Calculations on the reaction Mo(PhEt)2* → Mo(PhEt)* + PhEt* on Mo(110) precovered with 1.1 PhEt per nm² (1.75 nm² cell, PhEt: ethylbenzene) with harmonic transition-state theory on rev-vdW-DF2 (remark: this method missed its lab check on clean surfaces' barriers; any barrier to entering the layer is left out; only an estimate, as no saddle converged; may be too fast, as any rise to the separated fragments isn't counted) yield a decadic logarithm of the reactive sticking coefficient at 300 °C in the absence of blocking by the layer of 0.0.